First-principles data

Task: estimate the r2SCAN result for D023 Pd₃In ((100)-plane biaxial strain: -2%) (remark: doubtful: the average over energy may be far from the value at the Fermi level itself, and can even change the other way).
Answer: N(E) within ~0.2 eV of E_F 0.300 states/eV per atom

Q: What does SOGGA give for ZrAgAl [P-6m2]?
A: The Debye temperature derived from elastic moduli is 383.9 K.